[PBEsol on HSE06 geometries] aluminum nitride, Y atom occupying an Al lattice site (Y_Al), charge +1, spin 1/2, about Cs symmetry, nucleus: Al with 4 N at 1.85 to 1.91 Å, 1.91 Å from the atom with the most spin, mean of 2 alike: quadrupole coupling eQVzz/h of ²⁷Al = 6.09 MHz, net spin on the atom (in its Voronoi cell) = -0.002 electrons